Simulation summary

Q: What does r²SCAN+U give for triclinic Ti$_{3}$Al$_{2}$O$_{5}$ [No. 2]?
A: The volume is 10.8 Å³/atom.

Q: What does HSE give for orthorhombic Co$_{3}$ZnS$_{4}$ [No. 31]?
A: The calculated least direct gap is 2.82 eV.

Q: What does r²SCAN+rVV10 give for orthorhombic RuZrP$_{2}$ [No. 63]?
A: The net magnetic moment is 0.00 μB/atom.

Q: What does r²SCAN+rVV10 give for triclinic IrO$_{5}$As [No. 2]?
A: The formation energy is -0.92 eV/atom.

Task: estimate the r²SCAN result for trigonal Al$_{3}$ZnO$_{5}$ [No. 143].
Answer: formation energy -2.87 eV/atom

Q: What does r²SCAN give for orthorhombic CoFe$_{3}$Nd$_{2}$Si$_{4}$ [No. 21]?
A: The formation energy is -0.54 eV/atom.

Task: estimate the r²SCAN+U result for triclinic TiSi$_{2}$O$_{5}$ [No. 1].
Answer: calculated least direct gap 0.97 eV

Task: estimate the r²SCAN+rVV10 result for cubic BiHgLi [No. 216].
Answer: formation energy -0.20 eV/atom

Q: What does r²SCAN give for the (20$\bar{2}$1) facet of hexagonal TcBaO$_{3}$ [No. 194]?
A: The surface energy is 1.19 J/m2.

Task: estimate the r²SCAN+rVV10 result for monoclinic Sc$_{2}$Mg$_{2}$Se$_{5}$ [No. 12].
Answer: volume 22.4 Å³/atom

Q: What does HSE give for orthorhombic Tc$_{2}$Li$_{4}$ON$_{4}$ [No. 51]?
A: The net magnetic moment is 0.00 μB/atom.

Task: estimate the r²SCAN result for orthorhombic Sc$_{3}$LaSi$_{3}$ [No. 71].
Answer: formation energy -0.66 eV/atom

Task: estimate the r²SCAN+U result for the (010) facet of monoclinic In$_{2}$Fe$_{4}$NaSbO$_{12}$ [No. 14].
Answer: ionization energy 5.84 eV

Task: estimate the HSE result for trigonal CdSrFr$_{2}$At$_{6}$ [No. 164].
Answer: calculated band gap 2.31 eV

Q: What does r²SCAN give for hexagonal BeFe$_{14}$Th$_{3}$ [No. 189]?
A: The density is 9.08 g/cm³, the energy above competing phases is 51 meV/atom, the cohesive energy is 4.80 eV/atom and the states at Fermi level is 0.68 per eV per atom.

Q: What does r²SCAN give for NiPd5In2 [I4mm]?
A: The shear modulus is 56 GPa and the Young's modulus is 151 GPa.

Task: estimate the r²SCAN result for FrDy2AlO5 [P21/c] (remark: 4f moments left out).
Answer: net magnetic moment 0.00 μB/atom

Q: What does MS2 give for HfNbS [P4/nmm]?
A: The density is 9.41 g/cm³ and the states at Fermi level is 0.47 per eV per atom.

Task: estimate the r²SCAN result for tetragonal W$_{5}$Ge$_{3}$ [No. 140].
Answer: volume 15.1 Å³/atom

Task: estimate the r²SCAN result for orthorhombic Sc$_{2}$Zn$_{2}$O$_{5}$ [No. 29].
Answer: density 4.83 g/cm³, energy above competing phases 49 meV/atom and cohesive energy 5.62 eV/atom

Q: What does r²SCAN give for tetragonal MnCr$_{7}$Si$_{16}$ [No. 123]?
A: The largest atomic moment is 0.95 μB, the magnetisation is 0.00 T, the size of the spin polarisation at Fermi level is 0.00 % and the lead of parallel spins over the best other order is -28 meV per magnetic atom.

Task: estimate the r²SCAN result for the (010) facet of monoclinic MgLa$_{2}$GeO$_{6}$ [No. 9].
Answer: surface energy 1.22 J/m2

Task: estimate the r²SCAN result for the (001) facet of tetragonal GaMn$_{2}$ThGe [No. 107].
Answer: surface energy 1.77 J/m2

Task: estimate the r²SCAN result for monoclinic Zn$_{3}$Sb$_{2}$As$_{4}$ [No. 14].
Answer: net magnetic moment 0.00 μB/atom